First-principles data

Compound; Space group; System; measured; Functional; Remark; Result
Co4Ti3Mg; R-3m, no. 166; neutral antisite Mg on the Co sublattice (next to 6 Co, 3 Mg and 5 Ti), 32-atom simulation cell, with respect to the elemental phases; -; PBEsol; -; defect formation energy 1.9 eV
NaLiTe; Pnma; (010) surface, 11.4 Å film; -; r2SCAN; -; E_vac − E_CBM 2.2 eV
Sn2Ge3C(100) surface; Imm2, no. 44; 3.9 Å thick film; -; HSE06; doubtful: it includes the strain energy of another functional's geometry; surface energy per unit area 0.5 J m⁻²
AuPdTi6; Pm-3, no. 200; neutral missing Pd atom, supercell size: 32 atoms; -; PBEsol; -; D(E) averaged from about 0.4 eV below to about 0.4 eV above EF 1.231 states/eV per atom
Al2CS; P-4m2; In substituting for Al, 1 in 16; -; HSE06; -; "theoretical largest eigenvalue gap in the neighborhood of the Fermi level 1.222 eV; theoretical E_LUMO − E_HOMO 1.222 eV"
Ba4Sb3; I-43d, no. 220; -; -; PBEsol; -; D(E) averaged from about 0.4 eV below to about 0.4 eV above EF 0.904 states/eV per atom
GaPd7As2Te2; I4/mmm, no. 139; I-for-Te substitution, 1 of 4 replaced; -; r2SCAN-L; -; D(E) averaged from about 0.4 eV below to about 0.4 eV above EF 0.387 states/eV per atom
HgMg3Se4; Pmn2_1, no. 31; Ag-for-Hg substitution, 1 of 4 replaced; -; LDA; doubtful: the moment doesn't fit the electron count, so bands are partly filled on this k-mesh; "theoretical largest eigenvalue gap in the neighborhood of the Fermi level 1.470 eV; theoretical E_LUMO − E_HOMO 0.000 eV"
Au2CaBa; Fm-3m, no. 225; -; -; PET-MAD-S 1.6 (machine-learned potential); -; "polycrystalline longitudinal elastic wave velocity vl 2.724 km s⁻¹; shear sound speed (polycrystalline) 1.355 km s⁻¹; Debye temperature from elastic constants 149.0 K"
FeCsI2Br; C2/m, no. 12; -; -; PBEsol; -; cell volume per atom 40 Å3/atom
Al3Pd2U; P6/mmm, no. 191; -; ordered moment 0.85 μB (hexagonal, for U); HSE06; not the ground state; "D(E) averaged from about 0.4 eV below to about 0.4 eV above EF 0.362 states/eV per atom; spin polarization near the Fermi level 9.17 %; maximum local spin moment 2.463 μB"
Mo3TiTe8; Pmm2, no. 25; neutral missing Mo atom (site 2 of 3), supercell size: 24 atoms; -; r2SCAN+rVV10; -; D(E) averaged from about 0.4 eV below to about 0.4 eV above EF 0.665 states/eV per atom
Zr2NaAsTe2(11-20) surface; R-3m, no. 166; 7.9 Å thick film; -; PET-OMat-S (machine-learned potential); -; surface energy per unit area 0.7 J m⁻²
Y2C3N6; P-1, no. 2; Cr-for-Y substitution, 1 of 6 replaced; -; HSE06; -; "theoretical largest eigenvalue gap in the neighborhood of the Fermi level 2.158 eV; theoretical E_LUMO − E_HOMO 2.158 eV; net magnetic moment of the simulation cell (spin only) 3 μB; maximum local spin moment 2.583 μB"
Pd3Rh2; -; (0001)-oriented film, thickness ≈ 11 Å, indexed as {111} in the underlying cubic cell, Cu substituted for the outermost Rh; -; r2SCAN; -; E_vac − EF 4.7 eV
Sn2In6AgAu7; Pmm2, no. 25; neutral interstitial In, 32-atom simulation cell, with respect to the elemental phases; -; HSE06; doubtful: it includes the strain energy of another functional's geometry; defect formation energy 1.3 eV
Nb3Sr4O10; I4/mmm, no. 139; neutral missing Nb atom (site 1 of 2), supercell size: 34 atoms; -; r2SCAN; -; "average outward relaxation of the first-neighbor shell around the defect 0.120 Å; largest host-atom relaxation distance 0.327 Å"
Mg2Zn3S4Se; Cm; -; -; r2SCAN; -; cell volume per atom 21 Å3/atom
PdRh2; I4/mmm, no. 139; Ru-for-Rh substitution, 1 of 18 replaced; -; r2SCAN+rVV10; -; substitution energy 0.0 eV
Y8As4PSe3; R-3m, no. 166; neutral antisite As on the Se sublattice, supercell size: 32 atoms; -; PBEsol; -; D(E) averaged from about 0.4 eV below to about 0.4 eV above EF 0.254 states/eV per atom
InAgSe2; R-3m, no. 166; Mn-for-Ag substitution, 14.3% Mn doping; -; HSE06; doubtful: the moment doesn't fit the electron count, so bands are partly filled on this k-mesh; "theoretical E_LUMO − E_HOMO 0.000 eV; net magnetic moment of the simulation cell (spin only) 5 μB; maximum local spin moment 4.665 μB"
SnFe3Ge; -; (10-11)-oriented film, about 8 Å thick, orientation given in the ordered crystal's axes, with osmium in place of the outermost iron; -; BLYP; -; magnetic moment 1.0 μB per atom
Au7Pd3; C2/m, no. 12; Pt-for-Au substitution (site 3 of 4), 7.14% Pt doping; -; LDA; -; D(E) averaged from about 0.4 eV below to about 0.4 eV above EF 0.496 states/eV per atom
ZnIr4Fe(101) surface; P4/mmm, no. 123; 10.5 Å thick film; -; HSE06; not the ground state; "D(E) averaged from about 0.2 eV below to about 0.2 eV above EF 0.590 states/eV per atom; spin polarization near the Fermi level -5.91 %; maximum local spin moment 3.530 μB"
Ga4InTe7; Pmn2_1, no. 31; neutral missing Ga atom (site 1 of 2), supercell size: 24 atoms; -; r2SCAN; -; "average outward relaxation of the first-neighbor shell around the defect -0.306 Å; largest host-atom relaxation distance 0.899 Å"
Mo3Ta5; C2/m, no. 12; Ti-for-Ta substitution (site 3 of 3), 1 of 15 replaced; -; PET-MAD-S 1.6 (machine-learned potential); -; substitution energy 0.0 eV
PdNi5Co6Fe4; P1, no. 1; -; -; PBEsol; -; magnetic moment 1.5 μB per atom
PtSnS2Te2; Imm2, no. 44; -; -; optPBE-vdW; -; formation energy from the elements -0.3 eV/atom
TiHfSe3Te; P2_1/m, no. 11; Sb-for-Ti substitution, 1 of 4 replaced; -; vdW-DF-cx; doubtful: the average over energy may be far from the value at the Fermi level itself, and can even change the other way; D(E) averaged from about 0.4 eV below to about 0.4 eV above EF 0.257 states/eV per atom
GaCsBr4; Pnma, no. 62; neutral missing Br atom (site 1 of 3), supercell size: 24 atoms; -; BEEF-vdW; -; "net magnetic moment of the simulation cell (spin only) 1.001 μB; maximum local spin moment 0.309 μB"
enargite-type Cu3PSe4; -; Pb-for-Cu substitution (site 1 of 2), 1 of 12 replaced; -; HSE06; doubtful: it includes the strain energy of another functional's geometry; substitution energy 1.3 eV
In4P3As; R3m; (11-20) surface, 8.4 Å film; -; r2SCAN+D4; -; valence band maximum below the vacuum level 5.4 eV